DFT results

- Al₇P₆Sb (#8): r2SCAN meta-GGA calculated band gap 0.87 eV
- BeZnHgSe₃ (#8): B3LYP calculated band gap 2.11 eV
- Y₃CoC₄ (#12), in the Ca₃CoC₄ lattice: HSEsol calculated band gap 0.00 eV
- nickel titanate (#155), biaxially strained by -4.5% in the (0001) plane: PBEsol+DMFT (remark: not the ground state) calculated band gap 2.89 eV
- V₃S₂Te₄ (#156): HSE06 hybrid DFT calculated band gap 0.00 eV
- Hf₂SnS₅Se (#156), biaxially strained by +1.5% in the (0001) plane: r²SCAN+D3(BJ) calculated band gap 1.01 eV
- SrZn₅Se₆ (#12): HSE12 calculated band gap 2.05 eV
- ordered PtSn₀.₅Ge₀.₅Se (#4), biaxially strained by -4.5% in the (001) plane: r2SCAN meta-GGA calculated band gap 0.53 eV